DFT results

Cu2GaBSe4 (I-4) by DFT (LDA) -> volume 18.5 Å³/atom
Ni2Cu3 (I4/mmm) by MEAM (force field) -> volume 11.4 Å³/atom